With r²SCAN, we obtain for MoO3 in P63 a theoretical band gap of 2.46 eV. As measured, MoO3 (α, orthorhombic, Pnma) has an optical gap of 3.1 eV (powder, 298 K, approximate, UV-Vis diffuse reflectance).

Calculations on ZrW2O6 (zirconium tungsten oxide) in P21/c with r²SCAN yield a bulk modulus of 267 GPa.

Calculations on COs2SiTh in Cmcm with SCAN yield a net magnetic moment of 0.00 μB per atom.

With GGA-PBEsol, we obtain for UMg15Hf15VB64 in P6/mmm (remark: the magnetic order is undecided) a largest atomic moment of 0.62 μB, a magnetisation of 0.01 T and a size of the spin polarisation at Fermi level of 10 %.

Calculations on a (10-14) slab of MgAuTe2 (magnesium gold telluride) in P-3m1 with r2SCAN+rVV10 (remark: perhaps lowered by a distortion) yield a surface energy of 0.26 J/m².

With r²SCAN, we obtain for BaMn2Co4As4 in I4/mmm a bulk modulus of 90 GPa.

Calculations on the (11-21) surface of HfCo3B2 in P6/mmm with RPBE yield an adsorption energy of whole N2 in RPBE of -0.51 eV.

Calculations on CaAl2C2 (calcium aluminum carbide) in P-3m1 with r2SCAN+rVV10 yield a shear modulus of 119 GPa and a Young's modulus of 276 GPa.

Calculations on Ga4Al5Sb9 in P3m1 with r2SCAN+rVV10 yield a shear modulus of 33 GPa and a Young's modulus of 83 GPa.

Calculations on LiB4 in Cmmm with r²SCAN yield a formation energy of -0.16 eV per atom.

Calculations on Sc3HfCu8 intermetallic in P4/mmm with r²SCAN yield a volume of 14.8 Å³ per atom.

With the study of a defect in DD-RSH-CAM (with r2SCAN+rVV10's lattice and size correction), we obtain for a nitrogen vacancy (V_{N}) in C2CuN3 in Cmcm a defect's acceptor level by DD-RSH-CAM, above the valence-band top of 3.35 eV, a defect's deepest level by DD-RSH-CAM, from the nearer band edge of 2.10 eV and an anion vacancy's donor level below the conduction-band bottom, by DD-RSH-CAM of 2.10 eV.

Calculations on CsGdIr4Si4 (cesium gadolinium iridium silicide) in P4/mmm with r²SCAN yield a largest atomic moment of 7.11 μB, a magnetisation of 0.00 T, a size of the spin polarisation at Fermi level of 0.00 % and a lead of parallel spins over the best other order of -10 meV per magnetic atom.

Calculations on the (001) surface of Ca3Ni2Ge2Se3 in I4/mmm with r²SCAN yield an adsorption energy of whole H2O in r2SCAN of -0.16 eV.

With r2SCAN+rVV10, we obtain for BeSnP2 (beryllium tin phosphide) in Pna21 a density of 4.00 g/cm³, an energy above competing phases of 7 meV/atom and a cohesive energy of 3.91 eV/atom.

With the study of doping limits (r2SCAN+rVV10, against HSE06's band edges), we obtain for NSbThZn in P4/nmm a p-type doping limit above the valence-band top of -1.11 eV and a n-type doping limit below the conduction-band bottom of 0.13 eV.